{"compound": "(110)-oriented Ti2CO surface", "space_group": "I41/amd", "system": "4.5 Å thick film", "method": "DFT-r2SCAN", "work function [eV]": 3.16}
{"compound": "NiCo2ScC", "space_group": "P4/mmm", "system": "neutral C-on-Ni antisite (C_{Ni}), 30-atom supercell", "method": "DFT-r2SCAN", "mean radial displacement of the defect's first coordination shell (positive outward) [angstrom]": -0.579, "maximum host-atom displacement [angstrom]": 0.580}
{"compound": "CrTi3Zr2N6", "space_group": "Amm2", "system": "neutral missing N atom (V_{N}) (site 3 of 6), 24-atom supercell", "method": "PBEsol+DMFT", "maximum long-time d-shell magnetic moment in the paramagnetic phase [μB]": 2.385, "largest unscreened (instantaneous) d-shell local moment [μB]": 2.836}
{"compound": "GaNiPdMn", "space_group": "I-4m2", "method": "PET-OMat-S (machine-learned potential)", "elastic constant C44 [GPa]": 78.46, "Voigt-Reuss-Hill Poisson ratio ν_VRH": 0.336, "polycrystalline longitudinal elastic wave velocity vl [km s⁻¹]": 4.757, "shear sound speed (polycrystalline) [km s⁻¹]": 2.364, "elastic Debye temperature θD [K]": 332.0}